Calculated properties

Task: estimate the HSE06 hybrid DFT result for CuLuO₂ in R3̄m (+1% biaxial strain in the (10-10) plane).
Answer: computed minimum direct band gap 4.114 eV, E(ε) − E(0) 2.580 meV atom⁻¹ and ⟨σ_∥⟩ (tension positive) 2.781 GPa

Q: What does r2SCAN+D3(BJ) give for Br₄I₂NbO₂Ta in Cm (+0.8% uniaxial strain along [001])?
A: The computed minimum direct band gap is 1.232 eV.

Task: estimate the r2SCAN meta-GGA result for GaIn₂N₅Y₂ in R3̄m (on the lattice of Sc2In2GaN5).
Answer: computed minimum direct band gap 2.304 eV

Q: What does DSH give for spinel Ga₂O₄Zn in Fd3̄m?
A: The computed minimum direct band gap is 5.964 eV.